A Ga atom (neighbours O at 1.80, 1.83, 1.85 and 1.86 Å; nearest metal In at 2.98 Å; 4.4 Å from the defect) at an O vacancy (charge +1; the missing O was bonded to 2 Ga and 1 Zn; nearest metals Ga at 1.8 Å, Zn at 2.1 Å, Ga at 2.7 Å, Zn at 3.1 Å and Zn at 3.6 Å) in InGaZnO4 (amorphous, low density, 5.24 g/cm³) was studied in r2SCAN (remark: a learned potential made the glass; this form is never the stable one in HSE06), where its atomic s spin population ρs in the PAW sphere equals 0.003 electrons, its on-site p spin magnetisation within the PAW radius equals 0.003 electrons and its l = 2 spin population in the atom's PAW augmentation sphere equals 0.001 electrons.